DFT results

* ScBiSTe2 [R3m]: PBE+D3(BJ) density of states within about 0.2 eV of the Fermi level 0.258 states/eV per atom
* Ag3LaSi2 [P6/mmm]: PBEsol density of states within about 0.2 eV of the Fermi level 0.437 states/eV per atom